Within HSE06 ΔSCF on r2SCAN+rVV10 geometries, a surface Zr atom (bonded to 6 O, and to Cl of the adsorbate; 1.6 Å below the adsorbate-free surface's top heavy atom; one of 2 alike) beside reacted Si(nPr)Cl3 (split into C3H7Cl2Si (on O and Zr) and Cl (on Zr)) on OH-terminated m-ZrO2(-111) (4.5 bridging OH nm⁻²) (adsorbed at an areal density of 0.75/nm²) (remark: its lab check passed, but had no case like this; other products may be lower; less sure for a transition metal in a compound) is found to have a zirconium 3d5/2 core-electron binding energy shift (ΔCEBE) from the same level in the substrate of 0.11 eV.
A Zr atom (bonded to 4 N, and to 2 O of the surface) of intact adsorbed Zr(NMe2)4 on amorphous SiO2 with 4.1 OH per nm² (coverage 0.69 per nm²) was studied in HSE06 ΔSCF on r2SCAN+rVV10 geometries (remark: not checked against measurements; one small patch, and a learned potential made the glass; the surface is metastable, as it has a lower form; at best metastable, as a reacted form is lower; less sure for a transition metal in a compound), where its core-level Zr 3d5/2 binding-energy shift (relative to Zr bonded to 4 N in gaseous Zr(NMe2)4) equals 0.54 eV.